DFT results

- orthorhombic Ti2VO4 (space group Fdd2): r²SCAN+U elastic constant C11 279 GPa, elastic constant C12 131 GPa, elastic constant C13 142 GPa, elastic constant C22 215 GPa, elastic constant C23 104 GPa, elastic constant C33 384 GPa
- monoclinic HfTaNiP (space group P21/m): r2SCAN elastic constant C44 147 GPa, elastic constant C55 115 GPa, elastic constant C66 123 GPa, elastic constant C15 -1.6 GPa, elastic constant C25 12.5 GPa, elastic constant C35 -29.4 GPa
- monoclinic TiV (space group Pm): r2SCAN elastic constant C11 179 GPa, elastic constant C12 76.3 GPa, elastic constant C13 86.2 GPa, elastic constant C22 178 GPa, elastic constant C23 74.0 GPa, elastic constant C33 165 GPa
- monoclinic Ge(SO4)2 (space group C2/m): r²SCAN+rVV10 elastic constant C46 -2.3 GPa
- WPt3Cu2 (space group P4/mmm): r2SCAN elastic constant C11 396 GPa, elastic constant C12 138 GPa, elastic constant C13 197 GPa, elastic constant C33 279 GPa, elastic constant C44 124 GPa, elastic constant C66 82.0 GPa
- monoclinic NaFe(SeO4)2 (space group C2/m): r²SCAN+U elastic constant C46 -8.0 GPa
- monoclinic C5H4O2N2 (space group P21/m): r²SCAN+rVV10 elastic constant C11 40.2 GPa, elastic constant C12 0.6 GPa, elastic constant C13 26.6 GPa, elastic constant C22 26.2 GPa, elastic constant C23 0.7 GPa, elastic constant C33 130 GPa
- rhombohedral Zr2Zn16In (space group R3m): r2SCAN elastic constant C11 191 GPa, elastic constant C12 61.1 GPa, elastic constant C13 60.8 GPa, elastic constant C33 206 GPa, elastic constant C44 62.9 GPa, elastic constant C14 -1.3 GPa
- orthorhombic Sr2NiRhGa4 (space group Amm2): r2SCAN elastic constant C11 113 GPa, elastic constant C12 65.8 GPa, elastic constant C13 34.1 GPa, elastic constant C22 137 GPa, elastic constant C23 28.7 GPa, elastic constant C33 84.6 GPa
- monoclinic Ba2SnTe2Se2 (space group P21/m): r²SCAN+rVV10 elastic constant C11 47.5 GPa, elastic constant C12 17.2 GPa, elastic constant C13 20.3 GPa, elastic constant C22 53.7 GPa, elastic constant C23 14.5 GPa, elastic constant C33 53.8 GPa
- LaRh5SnP2 (space group P4/mmm): r2SCAN elastic constant C11 212 GPa, elastic constant C12 140 GPa, elastic constant C13 119 GPa, elastic constant C33 217 GPa, elastic constant C44 -0.5 GPa, elastic constant C66 89.7 GPa
- hexagonal Ti3Nb3Ge2Si (space group P-62m): r2SCAN elastic constant C11 289 GPa, elastic constant C12 115 GPa, elastic constant C13 122 GPa, elastic constant C33 253 GPa, elastic constant C44 105 GPa